Simulation summary

Formula  Space group  System  Method  Remark  Result
fluorinated bixbyite Y2O3(111), with 3.1 bridging F per nm²  -  surface Y atom (bonded to 4 O and 2 F, and to Cl of the adsorbate; 0.9 Å below the adsorbate-free surface's top heavy atom) beside reacted SiMe3Cl (split into C3H9Si (on O) and Cl (on Y)), coverage 0.52 per nm²  r2SCAN ΔSCF on r2SCAN+rVV10 geometries  its lab check passed, but had no case like this; its calibration, in a metal, may not carry over; other products may be lower; less sure for a transition metal in a compound  core-level Y 3d5/2 binding energy (from the vacuum level of the adsorbate-free surface, calibrated to one measured line) 161.63 eV
amorphous In-Ga oxide (In:Ga = 1:2)  -  In atom (bonded to 6 O; 3.80 Å from the defect) at an O vacancy holding one H (charge +1; as H on metal; the missing O was bonded to 3 Ga; nearest metals Ga at 1.6 Å, Ga at 2.8 Å, Ga at 2.9 Å, In at 3.1 Å and Ga at 3.5 Å)  r2SCAN meta-GGA  such values missed their lab check, which had only other elements; a learned potential made the glass; the sign means little, as η is near 1  quadrupole coupling C_Q of ¹¹⁵In -149 MHz; field-gradient asymmetry η 0.99
hexagonal La2O3  P-3m1  hafnium-fluorine pair (Hf(La)–F(O)), charge -1, spin 1/2, on the O site with 6 La at a mean 2.73 Å, about C1 symmetry, nucleus: La with 7 O at 2.39 to 2.99 Å, 3.75 Å from the atom with the most spin  DD-PBE0 on HSE06 geometries  the cell is far too small for this state  net spin on the atom (in its Voronoi cell) 0.115 electrons
rhombohedral TaLiO3  R3c  (01-12) cleavage through a layer of interstitial H, LiNbO3-type structure, 7.12 H per nm² or 2 per primitive cell of the plane, neutral cell, cut between atomic planes 1.03 Å apart, with Li outermost on one side and O on the other  r2SCAN+rVV10 on r2SCAN geometries  not checked against measurements  peak traction (in rigid separation, estimated at r2SCAN's peak opening) 18.6 GPa; relative change in the peak traction (from the pure crystal's, estimated at r2SCAN's peak opening) -27.5 %
hexagonal Co  P63/mmc  free-standing wire, 1.52 nm across and running along [2-1-10],, 43 atoms per repeat  r2SCAN on rescaled PBEsol geometries  not checked against measurements  excess energy over the bulk crystal (0 K) 0.444 eV/atom; excess energy per nominal surface area (0 K) 2.56 J/m²
cubic ordered In0.25Al0.75P  P-43m  indium-site iridium (Ir(In)), an ordered alloy, in the growth that favours it most, with chemical potentials relative to the elements of -1.21 eV for Ir and -0.12 eV for In  r2SCAN with HSE06 band edges  not checked against measurements  formation energy with Fermi level at valence band top (charge +2) 1.63 eV; formation energy with Fermi level at valence band top (charge +1) 2.07 eV; formation energy with Fermi level at valence band top (charge 0) 3.13 eV; formation energy with Fermi level at valence band top (charge -1) 4.61 eV; formation energy with Fermi level at valence band top (charge -2) 7.04 eV; formation energy with Fermi level in mid gap 3.13 eV
amorphous In-Ga-Zn oxide (In:Ga:Zn = 3:1:1)  -  In atom (with a share of the trapped electrons; neighbours O at 2.01, 2.15, 2.17 and 2.36 Å; nearest metal Ga at 2.63 Å; 1.63 Å from the defect) at an O vacancy with one H 4.0 Å away (charge -1; as H on metal; the missing O was bonded to 2 In and 2 Zn; the metals nearest to the vacant site are Ga at 1.6 Å, In at 1.6 Å, Zn at 2.1 Å, Ga at 3.2 Å and Zn at 3.4 Å)  LAK ΔSCF on r2SCAN geometries  not checked against measurements; a learned potential made the glass; it may ionize in a larger cell; metals trap two of the electrons, and in HSE06 such forms are almost never as stable as charge +1; without the cell's charged background, about 0.2 eV higher per unit of positive charge  core-level In 3d binding-energy shift (relative to its element's mean in the defect-free film) -0.84 eV
V adatom on a free-standing GaSe monolayer containing a single top-layer Se vacancy  -  -  HSE06+rVV10 on r2SCAN+rVV10 geometries  the same calculation in r2SCAN+rVV10 missed its lab check  binding energy (at its deepest site, against the free atom, positive if bound) 3.82 eV; energy relative to the free atom (at the transition state for passing through) -1.01 eV; energy relative to an adatom on the pristine sheet (at its deepest site) -2.89 eV; energy relative to an adatom on the pristine sheet (at the transition state for passing through) -0.08 eV